Computed values

When InAlSeS2 (Cmc21) is calculated with r²SCAN+rVV10, the elastic constant C44 is 10.9 GPa, the elastic constant C55 is 28.1 GPa and the elastic constant C66 is 12.7 GPa.
We ran r²SCAN on tetragonal Mg₄AuGa₃ (P4/mmm, tetragonal) and found that its elastic constant C11 is 105 GPa, its elastic constant C12 is 24.7 GPa, its elastic constant C13 is 58.1 GPa, its elastic constant C33 is 67.6 GPa, its elastic constant C44 is 34.7 GPa and its elastic constant C66 is 9.6 GPa.
We ran r²SCAN on orthorhombic Sc₂Mo₃Ge₄ (Pnma, orthorhombic) and found that its elastic constant C11 is 291 GPa, its elastic constant C12 is 86.2 GPa, its elastic constant C13 is 99.5 GPa, its elastic constant C22 is 302 GPa, its elastic constant C23 is 110 GPa and its elastic constant C33 is 278 GPa.
We ran r²SCAN on orthorhombic Ni₃V₂S₈ (Pbam, orthorhombic) and found that its elastic constant C44 is 18.2 GPa, its elastic constant C55 is 29.1 GPa and its elastic constant C66 is 43.6 GPa.
When tetragonal Na₅Tm₄Si₄O₁₆F (I4̄, tetragonal) is calculated with r²SCAN, the elastic constant C16 is -9.4 GPa.
We ran r²SCAN+rVV10 on tetragonal SrGa₂Te₄ (I422, tetragonal) and found that its elastic constant C11 is 42.8 GPa, its elastic constant C12 is 21.6 GPa, its elastic constant C13 is 16.5 GPa, its elastic constant C33 is 75.3 GPa, its elastic constant C44 is 20.7 GPa and its elastic constant C66 is 19.5 GPa.
When orthorhombic Y₂Sn₅ (Pmmn, orthorhombic) is calculated with r²SCAN, the elastic constant C11 is 117 GPa, the elastic constant C12 is 55.3 GPa, the elastic constant C13 is 32.9 GPa, the elastic constant C22 is 107 GPa, the elastic constant C23 is 37.6 GPa and the elastic constant C33 is 93.5 GPa.
When rhombohedral Ni₃PdGa₃Al (R3, rhombohedral) is calculated with r²SCAN, the elastic constant C11 is 249 GPa, the elastic constant C12 is 114 GPa, the elastic constant C13 is 126 GPa, the elastic constant C33 is 238 GPa, the elastic constant C44 is 77.5 GPa and the elastic constant C14 is 2.0 GPa.
We ran r²SCAN+U on monoclinic FeCr(PO₄)₂ (P2₁/m, monoclinic) and found that its elastic constant C44 is 68.0 GPa, its elastic constant C55 is 55.9 GPa, its elastic constant C66 is 52.5 GPa, its elastic constant C15 is 4.3 GPa, its elastic constant C25 is 8.1 GPa and its elastic constant C35 is 5.7 GPa.
When tetragonal Zr₂Rh₂In (P4/mbm, tetragonal) is calculated with r²SCAN, the elastic constant C11 is 211 GPa, the elastic constant C12 is 122 GPa, the elastic constant C13 is 126 GPa, the elastic constant C33 is 208 GPa, the elastic constant C44 is 62.0 GPa and the elastic constant C66 is 60.2 GPa.
We ran r²SCAN on monoclinic Nb₃Te₂ (P2₁/m, monoclinic) and found that its elastic constant C11 is 190 GPa, its elastic constant C12 is 60.0 GPa, its elastic constant C13 is 49.0 GPa, its elastic constant C22 is 145 GPa, its elastic constant C23 is 56.1 GPa and its elastic constant C33 is 157 GPa.
We ran r²SCAN on tetragonal Cu₅Au₂Ga (I4/mmm, tetragonal) (remark: elastically unstable) and found that its elastic constant C11 is 236 GPa, its elastic constant C12 is 70.3 GPa, its elastic constant C13 is 150 GPa, its elastic constant C33 is 168 GPa, its elastic constant C44 is 81.6 GPa and its elastic constant C66 is -1.6 GPa.
When monoclinic Sc₂NiSi (P2₁/m, monoclinic) is calculated with r²SCAN, the elastic constant C46 is 2.6 GPa.
We ran r²SCAN+rVV10 on rhombohedral AuIrTe₂ (R3̄m, rhombohedral) and found that its elastic constant C11 is 128 GPa, its elastic constant C12 is 50.2 GPa, its elastic constant C13 is 65.2 GPa, its elastic constant C33 is 257 GPa, its elastic constant C44 is 7.6 GPa and its elastic constant C14 is -0.2 GPa.
When Sc6CoRu5 (Immm) is calculated with r²SCAN, the elastic constant C44 is 44.4 GPa, the elastic constant C55 is 80.6 GPa and the elastic constant C66 is 45.0 GPa.
When triclinic Mg₃[BPO₄(OH)₃]₂·6H₂O (P1̄, triclinic) is calculated with r²SCAN+rVV10, the elastic constant C44 is 30.0 GPa, the elastic constant C55 is 31.4 GPa, the elastic constant C66 is 39.5 GPa, the elastic constant C14 is -2.5 GPa, the elastic constant C15 is 7.9 GPa and the elastic constant C16 is -3.7 GPa.
We ran r²SCAN+rVV10 on monoclinic SnSbTe₃ (P2₁/m, monoclinic) and found that its elastic constant C46 is 0.8 GPa.
We ran r²SCAN on tetragonal V₂FePt (P4/mmm, tetragonal) and found that its elastic constant C11 is 403 GPa, its elastic constant C12 is 84.5 GPa, its elastic constant C13 is 157 GPa, its elastic constant C33 is 346 GPa, its elastic constant C44 is 120 GPa and its elastic constant C66 is 38.1 GPa.
When tetragonal BaRhBN (P4/nmm, tetragonal) is calculated with r²SCAN, the elastic constant C11 is 155 GPa, the elastic constant C12 is 117 GPa, the elastic constant C13 is 60.8 GPa, the elastic constant C33 is 147 GPa, the elastic constant C44 is 30.3 GPa and the elastic constant C66 is 83.4 GPa.
We ran r²SCAN on orthorhombic Ni₄Sn₃Sb (Pmm2, orthorhombic) and found that its elastic constant C44 is 85.3 GPa, its elastic constant C55 is 40.3 GPa and its elastic constant C66 is 84.7 GPa.
We ran r²SCAN+rVV10 on triclinic C₁₀H₈N₂O₄Zn (P1̄, triclinic) and found that its elastic constant C11 is 37.2 GPa, its elastic constant C12 is 7.1 GPa, its elastic constant C13 is 10.6 GPa, its elastic constant C22 is 30.4 GPa, its elastic constant C23 is 7.3 GPa and its elastic constant C33 is 25.9 GPa.
We ran r²SCAN+rVV10 on PdRh2Te6 (C2/m) and found that its elastic constant C11 is 173 GPa, its elastic constant C12 is 60.2 GPa, its elastic constant C13 is 65.1 GPa, its elastic constant C22 is 145 GPa, its elastic constant C23 is 53.7 GPa and its elastic constant C33 is 93.1 GPa.
We ran r²SCAN+U on orthorhombic CaVO3 (Pnma) and found that its elastic constant C11 is 307 GPa, its elastic constant C12 is 133 GPa, its elastic constant C13 is 137 GPa, its elastic constant C22 is 295 GPa, its elastic constant C23 is 111 GPa and its elastic constant C33 is 308 GPa.
We ran r²SCAN on Tm₂CdS₄ thiospinel and found that its elastic constant C11 is 94.7 GPa, its elastic constant C12 is 60.1 GPa and its elastic constant C44 is 33.5 GPa.
When orthorhombic AgPtInO₄ (Imma, orthorhombic) is calculated with r²SCAN, the elastic constant C11 is 206 GPa, the elastic constant C12 is 96.5 GPa, the elastic constant C13 is 105 GPa, the elastic constant C22 is 207 GPa, the elastic constant C23 is 128 GPa and the elastic constant C33 is 167 GPa.
When orthorhombic LaWN₃ (Ama2, orthorhombic) is calculated with r²SCAN, the elastic constant C11 is 276 GPa, the elastic constant C12 is 91.7 GPa, the elastic constant C13 is 74.4 GPa, the elastic constant C22 is 147 GPa, the elastic constant C23 is 9.6 GPa and the elastic constant C33 is 158 GPa.
We ran r²SCAN+rVV10 on Y6Sb2AsSe3 (C2/m) and found that its elastic constant C46 is -11.6 GPa.
When Mg2Ru5GaP2 (P4/mbm) is calculated with r²SCAN, the elastic constant C11 is 284 GPa, the elastic constant C12 is 133 GPa, the elastic constant C13 is 129 GPa, the elastic constant C33 is 368 GPa, the elastic constant C44 is 99.5 GPa and the elastic constant C66 is 95.5 GPa.
We ran r²SCAN on monoclinic Sr₂Cu₅F₁₄ (C2/c, monoclinic) and found that its elastic constant C46 is 4.5 GPa.
We ran r²SCAN on tetragonal Mg₄Bi (I4/m, tetragonal) and found that its elastic constant C11 is 66.9 GPa, its elastic constant C12 is 32.6 GPa, its elastic constant C13 is 29.5 GPa, its elastic constant C33 is 60.5 GPa, its elastic constant C44 is 24.3 GPa and its elastic constant C66 is 14.4 GPa.
We ran r²SCAN+rVV10 on monoclinic Ga₂Te₂Se (Cc, monoclinic) and found that its elastic constant C44 is 22.6 GPa, its elastic constant C55 is 15.9 GPa, its elastic constant C66 is 21.5 GPa, its elastic constant C15 is -0.8 GPa, its elastic constant C25 is -0.3 GPa and its elastic constant C35 is -2.0 GPa.
We ran r²SCAN on Ir2CuZn5 (I4/mmm) and found that its elastic constant C11 is 292 GPa, its elastic constant C12 is 89.8 GPa, its elastic constant C13 is 145 GPa, its elastic constant C33 is 239 GPa, its elastic constant C44 is 87.3 GPa and its elastic constant C66 is 41.6 GPa.